DFT results

r²SCAN predicts that LiBaPO₄ [P31c] has a specific isochoric heat capacity cv at T = 298 K of 0.501 J/g·K.

HSE gives PtSe₂ [Pbca] an optical dielectric constant of 9.77, an optical refractive index of 3.13, a refractive index anisotropy (Δn) of 0.970, a below-gap reflectance of 0.266 and an electronic polarizability αe of 12.2 Å³ per formula unit.